DFT results

Formula  Space group  Case  Method  Remark  Result
LiAuS  Cmcm  -  rSCAN  doubtful  hole eff. mass (directional harmonic avg.) 0.568 m_0
Cu2La2Ba2Se3S3  Pm  SL with (m, n) = (1, 1)  r2SCAN  -  hole eff. mass (directional harmonic avg.) 1.498 m_0
Al4Se3STe2  Cm  -  PBEsol  doubtful  hole eff. mass (directional harmonic avg.) 0.559 m_0
MgCaPN3  Cm  SL with (m, n) = (1, 1)  r²SCAN+rVV10  -  hole eff. mass (directional harmonic avg.) 2.864 m_0; median of the energy distribution of optical transitions 8.729 eV
PbRuNbLi  F-43m  -  BEEF-vdW  -  hole eff. mass (directional harmonic avg.) 0.629 m_0
PNBrCl  Cm  SL with (m, n) = (2, 2)  PBEsol+D3(BJ)  -  hole eff. mass (directional harmonic avg.) 3.791 m_0
HgMg2As2  P3m1  -  r2SCAN  doubtful: the gap is so narrow that the bands may be inverted  hole eff. mass (directional harmonic avg.) 0.222 m_0
Mg4CaBaSb4  Cmmm  SL with (m, n) = (1, 1)  r²SCAN+D3(BJ)  doubtful  hole eff. mass (directional harmonic avg.) 0.333 m_0
Al2SeSCl2  Pm  -  rev-vdW-DF2  doubtful  hole eff. mass (directional harmonic avg.) 0.828 m_0
CaSrO2  P-3m1  SL with (m, n) = (3, 3)  r2SCAN  -  hole eff. mass (directional harmonic avg.) 1.125 m_0; G_VRH 68.19 GPa; VRH-averaged elastic modulus E 167.8 GPa; isotropic Poisson ratio (VRH) 0.230; polycrystalline longitudinal elastic wave velocity vl 6.755 km/s; polycrystalline shear wave velocity 3.999 km/s
HfAuIn  F-43m  -  r2SCAN  -  hole eff. mass (directional harmonic avg.) 0.512 m_0; G_VRH 60.02 GPa; VRH-averaged elastic modulus E 155.5 GPa; elastic stiffness c11 187.9 GPa; elastic stiffness c12 96.01 GPa; elastic stiffness c44 71.75 GPa
W2MnMgO8  P-1  SL with (m, n) = (2, 2)  r²SCAN+rVV10  not the ground state; doubtful  hole eff. mass (directional harmonic avg.) 3.660 m_0
AlLaTeSe  Pm  SL with (m, n) = (1, 1)  PBEsol  -  hole eff. mass (directional harmonic avg.) 0.190 m_0; G_VRH 32.63 GPa; VRH-averaged elastic modulus E 82.07 GPa; maximum phonon frequency at Γ (simulation cell) 279.2 1/cm; isotropic Poisson ratio (VRH) 0.258; polycrystalline longitudinal elastic wave velocity vl 4.139 km/s
PtCsFrH2  P4/nmm  SL with (m, n) = (4, 4)  PBEsol  doubtful  hole eff. mass (directional harmonic avg.) 1.101 m_0
AsPTe2S4  P1  SL with (m, n) = (1, 1)  PBEsol  doubtful  hole eff. mass (directional harmonic avg.) 0.707 m_0
cubic BZO  -  -  MS-PBEl  doubtful  hole eff. mass (directional harmonic avg.) 1.276 m_0
cubic boron monophosphide  -  -  LDA  -  hole eff. mass (directional harmonic avg.) 0.280 m_0; median of the energy distribution of optical transitions 5.993 eV
MgSrPH  P-6m2  -  LDA  doubtful: the cell's symmetry or starting geometry may have kept it from a lower structure  hole eff. mass (directional harmonic avg.) 0.345 m_0
AgCuZrS3  Cmcm  -  PBEsol  doubtful  hole eff. mass (directional harmonic avg.) 0.512 m_0
ZnSiSbAs  Pc  SL with (m, n) = (2, 2)  HSE06  doubtful  hole eff. mass (directional harmonic avg.) 0.344 m_0
WMoO6  P3  SL with (m, n) = (1, 1)  PBEsol  -  hole eff. mass (directional harmonic avg.) 5.142 m_0; maximum phonon frequency at Γ (simulation cell) 979.4 1/cm
BiYO3  P3m1  SL with (m, n) = (1, 1)  PBEsol  -  hole eff. mass (directional harmonic avg.) 0.587 m_0; G_VRH 41.21 GPa; VRH-averaged elastic modulus E 112.1 GPa; maximum phonon frequency at Γ (simulation cell) 458.1 1/cm; isotropic Poisson ratio (VRH) 0.359; polycrystalline longitudinal elastic wave velocity vl 4.835 km/s
SrY2Se4  P2/m  -  PBEsol  -  hole eff. mass (directional harmonic avg.) 0.462 m_0
tin(IV) sulfide  I-42d  -  PBEsol  -  hole eff. mass (directional harmonic avg.) 0.558 m_0
BaCsSb  P4/nmm  -  mBJ  doubtful  hole eff. mass (directional harmonic avg.) 1.257 m_0
CsRb2Au3As2  R-3m  -  PBEsol  -  hole eff. mass (directional harmonic avg.) 0.566 m_0
ZnMgC  R-3m  SL with (m, n) = (2, 2)  mTASK  -  hole eff. mass (directional harmonic avg.) 0.087 m_0
wurtzite magnesium sulphide  P63mc  -  HSE06  -  hole eff. mass (directional harmonic avg.) 0.704 m_0; G_VRH 20.83 GPa; VRH-averaged elastic modulus E 55.95 GPa; elastic stiffness c11 90.16 GPa; elastic stiffness c12 49.45 GPa; elastic stiffness c13 42.57 GPa
SnGeO4  Cmmm  -  r2SCAN  -  hole eff. mass (directional harmonic avg.) 1.374 m_0
SrNa2SeS  P3m1  SL with (m, n) = (1, 1)  WC  -  hole eff. mass (directional harmonic avg.) 0.806 m_0
Cs2AuCuSe2  C2/m  -  HSE06  doubtful  hole eff. mass (directional harmonic avg.) 0.515 m_0
CuNaClI  P3m1  -  HSE06  doubtful  hole eff. mass (directional harmonic avg.) 0.666 m_0